First-principles data

anatase (titania), diffusion of Ti-site Si via Ti vacancies, path: the lowest for long-range travel along one line, charge -4; HSE06 (remark: not checked against measurements); migration barrier: 2.32 eV
diffusion of the Si vacancy along the Σ5 (210)[001] symmetric tilt grain boundary in fluorite NiSi2; RPBE (remark: not checked against measurements); migration barrier (along [001]): 0.76 eV; migration barrier (along [1-20]): 0.76 eV; migration barrier in the easiest direction minus the bulk's: -0.44 eV; migration barrier in the easiest direction minus the bulk's, plus the segregation energy: -0.56 eV
vacancy left by removing one Zr atom from the Al/Zr-terminated (001) surface of CrB-type ZrAl, ideal truncation of the bulk crystal; r2SCAN (remark: this method missed its lab check on pure metals' adatoms; its lowest form is Al vacancy plus Al on Zr's site; may include the magnetism of the slab's underside; uses lower magnetic states in which it wasn't relaxed; this ideal face wouldn't be stable in equilibrium); migration barrier (along [100]): 2.01 eV; activation energy of diffusion, formation plus migration (along [100], stoichiometric crystal at 300 °C): 2.75 eV; migration barrier counted from the lowest metastable state on its path (along [100]): 1.46 eV
diamond-cubic germanium (Fd-3m), interstitial Li diffusion, path: the lowest for long-range travel, charge +1; r2SCAN; migration barrier: 0.47 eV
iridium (Fm-3m), vacancy-mediated migration of La, substituting for Ir, as a complex with a vacant Ir site; r2SCAN (remark: not checked against measurements); migration barrier (in all three dimensions): 2.59 eV; top of the highest hop in which the guest moves (above the lowest guest-vacancy pair): 2.59 eV
zinc-blende carborundum, interstitial N diffusion, path: the lowest for long-range travel, charge +1; HSE06 (remark: a change of spin could lower the barrier; not checked against measurements); migration barrier: 2.72 eV; migration volume (positive if pressure raises the barrier): -1.5 Å³; slope of the migration barrier with tensile biaxial strain in the (001) plane (minimum over orientations): -53 meV/%; slope of the migration barrier with tensile biaxial strain in the (001) plane (maximum over orientations): 196 meV/%; slope of the migration barrier with tensile strain under uniaxial stress along [110] (minimum over orientations): -63 meV/%; slope of the migration barrier with tensile strain under uniaxial stress along [110] (maximum over orientations): 134 meV/%
niobium mononitride (P-6m2), vacancy-mediated migration of Co, substituting for N, as a complex with a vacant N site; optB86b-vdW on r2SCAN geometries (remark: not checked against measurements; a lower path may be missing; activation energies built on it missed their lab check); migration barrier (within the (001) plane): 2.93 eV; top of the highest hop in which the guest moves (above the lowest guest-vacancy pair): 0.40 eV
Al vacancy on Al-terminated D513 Cu2Al3(0001), ideal truncation of the bulk crystal; r2SCAN (remark: this method missed its lab check on pure metals' adatoms; another, rearranged cut of this plane is lower; this ideal face wouldn't be stable in equilibrium); migration barrier: 0.63 eV; activation energy of diffusion, formation plus migration (stoichiometric crystal at 300 °C): 2.13 eV
diffusion of the O vacancy along the (10-14) twin boundary in corundum Al2O3, charge state of the defect: +2; HSE06 (remark: not checked against measurements; no finite-size charge correction; the two grains differ in potential); migration barrier (along [-12-10]): 1.01 eV; migration barrier (along [-2021]): 0.87 eV; migration barrier in the easiest direction minus the bulk's: -0.99 eV
C-type scandium(III) oxide, interstitial Na diffusion, path: the lowest for long-range travel, charge +1; PBEsol (remark: not checked against measurements); migration barrier: 1.50 eV; migration volume (positive if pressure raises the barrier): 5.1 Å³; slope of the migration barrier with tensile biaxial strain in the (001) plane (minimum over orientations): -126 meV/%; slope of the migration barrier with tensile biaxial strain in the (001) plane (maximum over orientations): -13 meV/%; slope of the migration barrier with tensile strain under uniaxial stress along [110] (minimum over orientations): -100 meV/%; slope of the migration barrier with tensile strain under uniaxial stress along [110] (maximum over orientations): 39 meV/%
zirconium mononitride (Fm-3m), interstitial Mn diffusion; PBEsol on r2SCAN geometries (remark: not checked against measurements); migration barrier (in all three dimensions): 0.47 eV; solution energy at the highest saddle (against bulk Mn): 7.11 eV
Al vacancy on Al/Lu-terminated C15 Al2Lu(110), unreconstructed surface, lowest-energy termination; PBEsol (remark: the same calculation in r2SCAN missed its lab check on pure metals' adatoms; its lowest form is Al vacancy plus Al on Lu's site plus Lu on Al's site; a lower path may exist; this ideal face wouldn't be stable in equilibrium); migration barrier (across [-110]): 2.16 eV; activation energy of diffusion, formation plus migration (across [-110], stoichiometric crystal at 300 °C): 3.00 eV; migration barrier counted from the lowest metastable state on its path (across [-110]): 2.10 eV